r²SCAN+rVV10 gives an orthorhombic (Pca2_1) Hf0.5Zr0.5O2(001) ferroelectric capacitor with W(110) electrodes at zero bias (t = 8 cation layers, ordered alloy, bcc W strained to film, monodomain, abrupt interfaces, P = 0 for cubic fluorite, +1/2 F per outermost cation at top interface, P up (toward top)) (remark: not checked against measurements) a polarization along the film normal for the mid-film structure at zero electric field, with respect to cubic fluorite of 60.1 μC/cm², an electric displacement at the centre of the film of 60.8 μC/cm², a relative change in out-of-plane lattice spacing from bulk to film center at the same in-plane lattice of -0.4 % and an average out-of-plane polar cation–anion displacement in the bulk of 0.29 angstrom.